Crystal; Space group; Theory; Hyperbolic spectral bandwidth Δ(ħω) [eV]; Mean ε2 over 800–2500 nm (interband only, no Drude term)
tetragonal CaNi9Si2; I41/amd, No. 141; DFT (r2SCAN); 0.00; 48
SrAg5Sn2; Immm; DFT (r2SCAN); 0.00; 28
orthorhombic MgZnGa14; Cmmm, No. 65; DFT (r2SCAN); 0.00; 112
hexagonal CaWB4; P6/mmm, No. 191; DFT (r2SCAN); 0.00; 31